Simulation summary

Task: estimate the DFT (r2SCAN) result for the (100) surface plane of Ti6CN2O3 (C2/m) (film 19.1 angstroms in thickness).
Answer: density of states within about 0.2 eV of the Fermi level 0.462 states/eV per atom

Task: estimate the SevenNet-0 (machine-learned potential) result for Zr2PdSi2 (Immm) (remark: without LO-TO splitting).
Answer: highest zone-center phonon 425 cm⁻¹

Q: What does HISS give for the (10-10) surface plane of SrPb2Te3 (P-3m1) (film 11.9 angstroms in thickness)?
A: The computed smallest direct gap is 1.462 eV.

Q: What does DFT (r2SCAN) give for the (11-20) surface of Hf2InC (R3m) (4.9 Å film)?
A: The surface energy is 2.2 J/m².

Task: estimate the DFT (PBEsol) result for Hf2CoAu (P21/m).
Answer: formation energy -0.5 eV per atom

Q: What does DFT (r2SCAN) give for the (10-10) surface plane of VAu3 (P63/mmc) (film 9.9 angstroms in thickness) (remark: not the ground state)?
A: The density of states within about 0.2 eV of the Fermi level is 0.906 states/eV per atom, the spin polarisation near the Fermi level is 58.24 % and the largest spin moment on one atom is 2.512 μB.

Task: estimate the r2SCAN+rVV10 result for Sc(Ti) in Ca4TiN4 (P-1) (site fraction 1/4).
Answer: substitution energy 2.6 eV

Task: estimate the DFT (r2SCAN) result for Cl substituting for F (site 3 of 3) in Pd2InF8 (C2/m) (1 in 24).
Answer: density of states within about 0.4 eV of the Fermi level 0.237 states/eV per atom

Task: estimate the DFT (PBEsol) result for the (11-20) surface plane of La4In3 (R-3) (film 14.6 angstroms in thickness).
Answer: work function 2.8 eV

Q: What does HISS+SOC give for Cd2STe (Pmc21)?
A: The computed smallest direct gap is 1.729 eV.

Task: estimate the r2SCAN+D3(BJ) result for a 2D form of Hf4S5SeTe2 (Pm) (number of layers: 2).
Answer: computed band gap 0.2 eV

Task: estimate the PET-MAD-S 1.6 (machine-learned potential) result for Bi(In) in D019 Ti3In (P63/mmc) (site fraction 1/6).
Answer: substitution energy 0.0 eV

Task: estimate the r2SCAN+D4 result for neutral V(O) in POF (P21) (pure-element reservoirs, 36-atom supercell) (remark: doubtful: it includes the strain energy of another functional's geometry).
Answer: formation energy 4.1 eV

Q: What does DFT (r2SCAN) give for Mo(Hf) in HfTa2N (P4/nmm) (site fraction 1/8)?
A: The density of states within about 0.4 eV of the Fermi level is 0.665 states/eV per atom.

Task: estimate the DFT (PBEsol) result for the (100) surface plane of AuAsTe (C2/m) (film 11.9 angstroms in thickness).
Answer: mean distance to the nearest neighbour 2.577 Å, distance between the film's outermost nuclei 9.322 Å and shortest distance between two atoms 2.529 Å

Q: What does hybrid DFT (HSE06) give for Ga2Al4P3Sb3 (P-4m2) (remark: doubtful: differences from other cells or methods may come from unequal k-meshes, smearings or other settings)?
A: The computed widest gap near the Fermi level is 1.136 eV and the computed gap between filled and empty levels is 1.136 eV.